First-principles data

H interstitial near the GeO2–Ge(001) interface (d = 1.7 Å from interface 1 into a-GeO2, bonding: 1 O (q = +1), 1 H (q = -1)) was studied in HSE (remark: one site in one model; shallow levels aren't counted; its rebonding leaves an atom further out short of a bond; the defect moves or rebonds away from this site; its depth differs with its charge), where its equilibrium charge state at EF = E_VBM of Ge equals 1 e and its defect charge state with the Fermi level at the Ge conduction band edge equals -1 e.